We ran GGA-PBEsol on MgBaO2 in P3_121 and found that its εs is 13.
We ran GGA-PBEsol on BaSrMgB2O6 in Cm and found that its εs is 12.